Computed values

TiN(100) (clean surface), HfCl4 adsorbed on a full inhibitor layer of butanethiol (bound by BuSH → C4H9S* + ½ H2; 5.6 per nm²), 1.78 nm² surface unit cell, gas-phase pressure of 10 Pa / transition-state theory on optB88-vdW//r2SCAN+rVV10 (remark: not checked against measurements; the reference layer relaxed to a lower form; with estimated vibrations) / log10(equilibrium coverage) of the molecularly adsorbed species at 250 °C, as a fraction of sites and with reactions neglected -9.2
non-crystalline HfO2 with 6.7 surface OH groups per square nanometer, ethanethiol adsorbed, 1.19 nm² surface unit cell, gas-phase pressure of 10 Pa / transition-state theory on rev-vdW-DF2//r2SCAN+rVV10 (remark: not checked against measurements; one patch of a glass that a learned potential made) / log10(equilibrium coverage) of the molecularly adsorbed species at 250 °C, as a fraction of sites and with reactions neglected -5.7
bare C54-TiSi2(001), HfCl4 adsorbed on a full inhibitor layer of butylphosphonic acid (bound by BuPO3H2 → PC4H10O3* + H*; 3.8 per nm²), less one molecule per cell,, 1.57 nm² cell, gas at 10 Pa / transition-state theory on rev-vdW-DF2//r2SCAN+rVV10 (remark: not checked against measurements; the slab has a lower form; with estimated vibrations) / log10(equilibrium coverage) of the molecularly adsorbed species at 250 °C, as a fraction of sites and with reactions neglected 0.0
amorphous SiO2 with 4.1 OH per nm², MoO2Cl2 adsorbed on a full inhibitor layer of butylphosphonic acid (bound by BuPO3H2 + OH* → PC4H10O3* + H2O; 3.4 per nm²), less one molecule per cell,, 1.45 nm² cell, gas at 10 Pa / transition-state theory on r2SCAN+rVV10 (remark: not checked against measurements; one patch of a glass that a learned potential made; the slab has a lower form; with estimated vibrations) / log10(equilibrium coverage) of the molecularly adsorbed species at 400 °C, as a fraction of sites and with reactions neglected -4.9